Simulation summary

Within r2SCAN, B5F3O7Sr (No. 36) is found to have an ωLO,max of 1492 cm^-1.
KNaMg2Si4O10F2 (C2/m) was studied in r2SCAN, where its mean vibrational wavenumber of the K sublattice equals 87 cm^-1, its mean vibrational wavenumber of the Na sublattice equals 270 cm^-1, its mean vibrational wavenumber of the Mg sublattice equals 358 cm^-1, its mean vibrational wavenumber of the Si sublattice equals 595 cm^-1, its mean vibrational wavenumber of the O sublattice equals 533 cm^-1 and its mean vibrational wavenumber of the F sublattice equals 290 cm^-1.